{"compound": "Hf(H2PO4)(PO4)·2H2O", "space_group": "P21", "method": "r²SCAN+rVV10", "computed least direct gap with spin-orbit coupling [eV]": 5.95}
{"compound": "Sc2O2IBr", "space_group": "C2/m", "method": "r²SCAN+rVV10", "computed least direct gap with spin-orbit coupling [eV]": 2.95}
{"compound": "Li2BaGeTe3S", "space_group": "Cm", "method": "r²SCAN+rVV10", "computed least direct gap with spin-orbit coupling [eV]": 0.76}
{"compound": "CsTlGa2Cl8", "space_group": "R-3", "method": "r²SCAN+rVV10", "computed least direct gap with spin-orbit coupling [eV]": 4.56}
{"compound": "CsHgPaBr6", "space_group": "P-31c", "method": "r²SCAN+rVV10", "computed least direct gap with spin-orbit coupling [eV]": 1.03}
{"compound": "BaAuO2", "space_group": "C2/m", "method": "r2SCAN meta-GGA", "computed least direct gap with spin-orbit coupling [eV]": 1.79}
{"compound": "CaAg5SbO6", "space_group": "P-31c", "method": "r2SCAN meta-GGA", "computed least direct gap with spin-orbit coupling [eV]": 0.59}
{"compound": "Sr4N2IF", "space_group": "R-3m", "method": "r2SCAN meta-GGA", "computed least direct gap with spin-orbit coupling [eV]": 2.09}
{"compound": "Cs4ZrTe4", "space_group": "P42/nmc", "method": "r²SCAN+rVV10", "computed least direct gap with spin-orbit coupling [eV]": 2.45}
{"compound": "K2TaF7", "space_group": "Pnma", "method": "r2SCAN meta-GGA", "computed least direct gap with spin-orbit coupling [eV]": 6.33}
{"compound": "Cs2ThSnTe4", "space_group": "P2/m", "method": "r²SCAN+rVV10", "computed least direct gap with spin-orbit coupling [eV]": 1.28}
{"compound": "LiRaGaF6", "space_group": "P312", "method": "r2SCAN meta-GGA", "computed least direct gap with spin-orbit coupling [eV]": 6.79}
{"compound": "RbNaOsO4", "space_group": "I-4", "method": "r2SCAN meta-GGA", "computed least direct gap with spin-orbit coupling [eV]": 1.58}
{"compound": "Rb2Tl3NpO6", "space_group": "C2/m", "method": "r2SCAN meta-GGA", "computed least direct gap with spin-orbit coupling [eV]": 0.82}
{"compound": "Cs2SnSb", "space_group": "Pmc21", "method": "r²SCAN+rVV10", "computed least direct gap with spin-orbit coupling [eV]": 0.29}
{"compound": "Y2WO4(TeO3)2", "space_group": "C2/c", "method": "r2SCAN meta-GGA", "computed least direct gap with spin-orbit coupling [eV]": 3.61}
{"compound": "Pb2LaAgS4", "space_group": "Cmcm", "method": "r²SCAN+rVV10", "computed least direct gap with spin-orbit coupling [eV]": 1.30}
{"compound": "Hg2AsBr", "space_group": "Pmma", "method": "r²SCAN+rVV10", "computed least direct gap with spin-orbit coupling [eV]": 0.69}
{"compound": "MgTe", "space_group": "R-3m", "expt.": "MgTe (zincblende, F-43m): band gap 3.4 eV (direct, low temperature)", "method": "r²SCAN+rVV10", "computed least direct gap with spin-orbit coupling [eV]": 2.59}
{"compound": "TlSnBr5", "space_group": "C2/c", "method": "r²SCAN+rVV10", "computed least direct gap with spin-orbit coupling [eV]": 1.78}
{"compound": "BiB4O6(OH)3", "space_group": "P-1", "method": "r²SCAN+rVV10", "computed least direct gap with spin-orbit coupling [eV]": 4.44}
{"compound": "CsKPbO3", "space_group": "Cmcm", "method": "r2SCAN meta-GGA", "computed least direct gap with spin-orbit coupling [eV]": 1.82}
{"compound": "Tl8S3I2", "space_group": "C2/m", "method": "r²SCAN+rVV10", "computed least direct gap with spin-orbit coupling [eV]": 1.06}
{"compound": "pyrochlore Ca2Sb2O7", "method": "r2SCAN meta-GGA", "computed least direct gap with spin-orbit coupling [eV]": 0.56}
{"compound": "Ca2PtSnO6", "space_group": "P21/c", "method": "r2SCAN meta-GGA", "computed least direct gap with spin-orbit coupling [eV]": 1.53}
{"compound": "CsScSnF6", "space_group": "P3", "method": "r2SCAN meta-GGA", "computed least direct gap with spin-orbit coupling [eV]": 5.22}
{"compound": "Cs2Li4BiAs", "space_group": "Pmm2", "method": "r²SCAN+rVV10", "computed least direct gap with spin-orbit coupling [eV]": 0.59}
{"compound": "Sb2OF8", "space_group": "C2/m", "method": "r²SCAN+rVV10", "computed least direct gap with spin-orbit coupling [eV]": 3.09}
{"compound": "Ca2LaPaO6", "space_group": "R3", "method": "r2SCAN meta-GGA", "computed least direct gap with spin-orbit coupling [eV]": 3.62}
{"compound": "Ti(TeO3)2", "space_group": "P21/c", "method": "r2SCAN meta-GGA", "computed least direct gap with spin-orbit coupling [eV]": 3.06}
{"compound": "NaLaPo2", "space_group": "R-3m", "method": "r²SCAN+rVV10", "computed least direct gap with spin-orbit coupling [eV]": 1.72}
{"compound": "Cs2SrPbSb2", "space_group": "Ibam", "method": "r²SCAN+rVV10", "computed least direct gap with spin-orbit coupling [eV]": 0.60}